Simulation summary

compound; case; functional; remark; ordinary component of the high-frequency dielectric tensor, E ⊥ c; electronic contribution-only relative permittivity ε∞,33, 3 ∥ c
wz-GaN with a cation-site Sc concentration of 16.7%; σ = 0, single SQS configuration, Ga40Sc8N48; LDA; the same calculation in r2SCAN+rVV10 missed its lab check; 5.92; 6.10
anion-substituted WZ Al0.67Sc0.33N ([As] = 4.17% of anions); σ = 0, single SQS configuration, Al32Sc16N46As2; r2SCAN+rVV10; this method missed its lab check; 5.21; 5.61
Li-Ti co-doped wurtzite AlN with 8.33% Li and 16.7% Ti on the cation sites; σ = 0, single SQS configuration, Al36Ti8Li4N48; LDA; the same calculation in r2SCAN+rVV10 missed its lab check; 5.36; 5.72
wurtzite Al0.75Sc0.25N with Zn on 8.33% of the cation sites and Si on 8.33% of the cation sites; stress-free, one quasi-random Al28Sc12Si4Zn4N48 cell; r2SCAN; the same calculation in r2SCAN+rVV10 missed its lab check; 4.94; 5.17
wz-Al0.67Sc0.33N with a cation-site Gd concentration of 12.5%; σ = 0, single SQS configuration, Al26Sc16Gd6N48; r2SCAN+rVV10; this method missed its lab check; 5.40; 5.60
Hf-doped wurtzite Zn0.67Mg0.33O with Hf on 4.17% of cation sites and charge-compensating vacancies on 4.17% of cation sites; σ = 0, single SQS configuration, Zn28Mg16Hf2O48; r2SCAN; the same calculation in r2SCAN+rVV10 missed its lab check; 3.55; 3.65
Mg-Ti co-doped wurtzite GaN with 16.7% Mg and 16.7% Ti on the cation sites; σ = 0, single SQS configuration, Ga32Mg8Ti8N48; r2SCAN; the same calculation in r2SCAN+rVV10 missed its lab check; 5.77; 6.00
wurtzite AlN with Be on 4.17% of the cation sites and Si on 4.17% of the cation sites; stress-free, one quasi-random Al44Be2Si2N48 cell; PBEsol; the same calculation in r2SCAN+rVV10 missed its lab check; 4.56; 4.79
Ca-Sn co-doped wurtzite AlN with 16.7% Ca and 16.7% Sn on the cation sites; σ = 0, single SQS configuration, Al32Ca8Sn8N48; HSE06; the same calculation in r2SCAN+rVV10 missed its lab check; 4.70; 4.84
Mg-Sn co-doped wurtzite AlN with 25% Mg and 25% Sn on the cation sites; σ = 0, single SQS configuration, Al24Mg12Sn12N48; r2SCAN+rVV10; this method missed its lab check; 5.00; 5.24
wurtzite GaN with La on 16.7% of the cation sites; (0001) film at 0% biaxial strain, one quasi-random Ga40La8N48 cell; r2SCAN+rVV10; this method missed its lab check; 6.21; 6.29
wz-AlN with a cation-site B concentration of 16.7%; (0001)-oriented film at -2% biaxial strain, single Al40B8N48 special quasirandom structure; r2SCAN+rVV10; this method missed its lab check; 4.28; 4.56
wurtzite Al0.67Sc0.33N with substitutional Ti (4.17% of cations) and substitutional C (4.17% of anions); σ = 0, single SQS configuration, Al30Sc16Ti2C2N46; PBEsol; the same calculation in r2SCAN+rVV10 missed its lab check; 5.74; 6.10
wz-GaN with a cation-site La concentration of 8.33%; σ = 0, single SQS configuration, Ga44La4N48; PBEsol; the same calculation in r2SCAN+rVV10 missed its lab check; 6.36; 6.51
wz-ZnO with a cation-site Ca concentration of 8.33%; (0001)-oriented film at -3% biaxial strain, single Zn44Ca4O48 special quasirandom structure; r2SCAN; the same calculation in r2SCAN+rVV10 missed its lab check; 4.13; 4.32
Li-Si co-doped wurtzite GaN with 4.17% Li and 8.33% Si on the cation sites; σ = 0, single SQS configuration, Ga42Si4Li2N48; HSE06; the same calculation in r2SCAN+rVV10 missed its lab check; 4.97; 5.10
wz-AlN with a cation-site Sc concentration of 25%; (0001)-oriented film at +1% biaxial strain, single Al36Sc12N48 special quasirandom structure; r2SCAN; the same calculation in r2SCAN+rVV10 missed its lab check; 4.79; 5.02
wurtzite AlN with Ga on 8.33% of the cation sites and Gd on 8.33% of the cation sites; stress-free, one quasi-random Al40Ga4Gd4N48 cell; LDA; the same calculation in r2SCAN+rVV10 missed its lab check; 4.97; 5.10
wurtzite GaN with Nd on 25% of the cation sites; stress-free, one quasi-random Ga36Nd12N48 cell; LDA; the same calculation in r2SCAN+rVV10 missed its lab check; 6.86; 6.87
Hf-doped wurtzite Al0.75Sc0.25N with Hf on 18.8% of cation sites and charge-compensating vacancies on 6.25% of cation sites; σ = 0, single SQS configuration, Al24Sc12Hf9N48; r2SCAN+rVV10; this method missed its lab check; 5.42; 5.92
wz-Al0.75Sc0.25N with a cation-site La concentration of 16.7%; (0001)-oriented film at -3% biaxial strain, single Al28Sc12La8N48 special quasirandom structure; r2SCAN+rVV10; this method missed its lab check; 5.73; 5.86
wz-AlN with a cation-site In concentration of 33.3%; (0001)-oriented film at -2% biaxial strain, single Al32In16N48 special quasirandom structure; LDA; the same calculation in r2SCAN+rVV10 missed its lab check; 5.26; 5.59
wz-ZnO with a cation-site Ca concentration of 8.33%; σ = 0, single SQS configuration, Zn44Ca4O48; HSE06; the same calculation in r2SCAN+rVV10 missed its lab check; 3.65; 3.70
wz-GaN with a cation-site Er concentration of 33.3%; σ = 0, single SQS configuration, Ga32Er16N48; r2SCAN; the same calculation in r2SCAN+rVV10 missed its lab check; 5.92; 6.01
wurtzite Al0.75Sc0.25N with substitutional Mg (2.08% of cations) and substitutional O (2.08% of anions); σ = 0, single SQS configuration, Al35Sc12MgN47O; r2SCAN+rVV10; this method missed its lab check; 4.77; 4.96
w-GaN with Mg at 18.8% of the metal sites and charge-balancing vacancies at 6.25% of the N sites; σ = 0, single SQS configuration, Ga39Mg9N45; r2SCAN; the same calculation in r2SCAN+rVV10 missed its lab check; 5.67; 5.77
Mg-W co-doped wurtzite AlN with 12.5% Mg and 4.17% W on the cation sites; σ = 0, single SQS configuration, Al40Mg6W2N48; PBEsol; the same calculation in r2SCAN+rVV10 missed its lab check; 4.94; 5.39
Hf-doped wurtzite AlN with Hf on 6.25% of cation sites and charge-compensating vacancies on 2.08% of cation sites; σ = 0, single SQS configuration, Al44Hf3N48; r2SCAN; the same calculation in r2SCAN+rVV10 missed its lab check; 4.38; 4.58
wurtzite ZnO with Ca on 4.17% of the cation sites; stress-free, one quasi-random Zn46Ca2O48 cell; r2SCAN; the same calculation in r2SCAN+rVV10 missed its lab check; 4.25; 4.30
wz-GaN with a cation-site Sc concentration of 8.33%; σ = 0, single SQS configuration, Ga44Sc4N48; PBEsol; the same calculation in r2SCAN+rVV10 missed its lab check; 5.95; 6.14
wz-ZnO with a cation-site Be concentration of 25%; (0001)-oriented film at 0% biaxial strain, single Zn36Be12O48 special quasirandom structure; LDA; the same calculation in r2SCAN+rVV10 missed its lab check; 4.21; 4.30
Ti-doped wurtzite Al0.75Sc0.25N with Ti on 12.5% of cation sites and charge-compensating vacancies on 4.17% of cation sites; σ = 0, single SQS configuration, Al28Sc12Ti6N48; PBEsol; the same calculation in r2SCAN+rVV10 missed its lab check; 5.92; 6.47